{"compound": "YbFeGe", "space_group": "C2/m", "method": "r2SCAN", "average QTAIM charge of Yb [e]": 1.34, "average QTAIM charge of Fe [e]": -0.25, "average QTAIM charge of Ge [e]": -1.09}
{"compound": "Tl2BaCaI6", "space_group": "R3", "method": "r2SCAN+rVV10", "average QTAIM charge of Tl [e]": 0.61, "average QTAIM charge of Ba [e]": 1.51, "average QTAIM charge of Ca [e]": 1.53, "average QTAIM charge of I [e]": -0.71}
{"compound": "tetragonal BaCuIn3", "space_group": "I4mm, No. 107", "method": "r2SCAN", "average QTAIM charge of Ba [e]": 1.22, "average QTAIM charge of Cu [e]": -0.50, "average QTAIM charge of In [e]": -0.24}
{"compound": "orthorhombic FrScF4", "space_group": "Cmcm, No. 63", "method": "r2SCAN", "average QTAIM charge of Fr [e]": 0.95, "average QTAIM charge of Sc [e]": 2.26, "average QTAIM charge of F [e]": -0.80}
{"compound": "tetragonal CaCu2Zn4", "space_group": "I4/mmm, No. 139", "method": "r2SCAN", "average QTAIM charge of Ca [e]": 1.31, "average QTAIM charge of Cu [e]": -0.22, "average QTAIM charge of Zn [e]": -0.22}
{"compound": "trigonal Ti4Zn2CN", "space_group": "P-3m1, No. 164", "method": "r2SCAN", "average QTAIM charge of Ti [e]": 1.46, "average QTAIM charge of Zn [e]": -0.92, "average QTAIM charge of C [e]": -2.07, "average QTAIM charge of N [e]": -1.93}
{"compound": "monoclinic La6BiAs2Se3", "space_group": "C2/m, No. 12", "method": "r2SCAN+rVV10", "average QTAIM charge of La [e]": 1.59, "average QTAIM charge of Bi [e]": -1.57, "average QTAIM charge of As [e]": -1.80, "average QTAIM charge of Se [e]": -1.46}
{"compound": "monoclinic Hf3Ni7As4", "space_group": "C2/m, No. 12", "method": "r2SCAN", "average QTAIM charge of Hf [e]": 1.73, "average QTAIM charge of Ni [e]": -0.24, "average QTAIM charge of As [e]": -0.88}
{"compound": "monoclinic C5H5N5", "space_group": "P21/c, No. 14", "method": "r2SCAN+rVV10", "average QTAIM charge of C [e]": 0.77, "average QTAIM charge of H [e]": 0.16, "average QTAIM charge of N [e]": -0.94}
{"compound": "orthorhombic Sc2W3O12", "space_group": "Pbcn, No. 60", "method": "r2SCAN", "average QTAIM charge of Sc [e]": 2.22, "average QTAIM charge of W [e]": 3.00, "average QTAIM charge of O [e]": -1.12}
{"compound": "trigonal NaBaMoF6", "space_group": "P312, No. 149", "method": "r2SCAN+U", "average QTAIM charge of Na [e]": 0.90, "average QTAIM charge of Ba [e]": 1.77, "average QTAIM charge of Mo [e]": 2.16, "average QTAIM charge of F [e]": -0.80}
{"compound": "hexagonal Zr3Ni2PdZn3", "space_group": "P-62m, No. 189", "method": "r2SCAN", "average QTAIM charge of Zr [e]": 1.56, "average QTAIM charge of Ni [e]": -1.33, "average QTAIM charge of Pd [e]": -1.07, "average QTAIM charge of Zn [e]": -0.31}
{"compound": "WNBr3", "space_group": "P-1", "method": "r2SCAN+rVV10", "average QTAIM charge of W [e]": 2.31, "average QTAIM charge of N [e]": -1.08, "average QTAIM charge of Br [e]": -0.41}
{"compound": "orthorhombic MnInZrSe3", "space_group": "Cmcm, No. 63", "method": "r2SCAN", "average QTAIM charge of Mn [e]": 0.92, "average QTAIM charge of In [e]": 0.68, "average QTAIM charge of Zr [e]": 1.84, "average QTAIM charge of Se [e]": -1.14}
{"compound": "tetragonal YCuPO", "space_group": "P4/nmm, No. 129", "method": "r2SCAN", "average QTAIM charge of Y [e]": 2.14, "average QTAIM charge of Cu [e]": 0.25, "average QTAIM charge of P [e]": -0.98, "average QTAIM charge of O [e]": -1.41}
{"compound": "Li2Ca3Cl8", "space_group": "Cmce", "method": "r2SCAN+rVV10", "average QTAIM charge of Li [e]": 0.91, "average QTAIM charge of Ca [e]": 1.60, "average QTAIM charge of Cl [e]": -0.83}